Calculated properties

At the RPBE level, C in an interstitial site at the Σ5 (210)[001] symmetric tilt grain boundary of fcc Cu (C at one atom per 0.14 nm² of GB, loading along the GB normal at 0 K, no Poisson relaxation, 30-site bicrystal cell, narrowest dimension 3.6 Å, GB separation 12 Å, strain from clean bicrystal length L0, σ > 0 in tension) shows a normal stress σ at a strain of 13.5% of 10.7 GPa, a normal stress σ at a strain of 18% of 10.7 GPa, a normal stress σ at a strain of 21% of 11.9 GPa and a normal stress σ at a strain of 24% of 10.7 GPa.